Computed values

Within r2SCAN+rVV10, the Ag(001)/BaTiO3(001)/SrRuO3(001) capacitor, listed top to bottom, with SrO-ended SrRuO3 and tetragonal P4mm BaTiO3, in short circuit (17 cation planes thick, ending in TiO2, cubic perovskite SrRuO3 and fcc Ag strained to fit the film, abrupt single-domain model) (remark: not checked against measurements) is found to have a lower principal strain of the bottom electrode to fit the film (positive if tensile) of 1.2 %, a higher principal strain of the bottom electrode to fit the film (positive if tensile) of 1.2 %, a lower principal strain of the top electrode to fit the film (positive if tensile) of -2.9 % and a higher principal strain of the top electrode to fit the film (positive if tensile) of -2.9 %.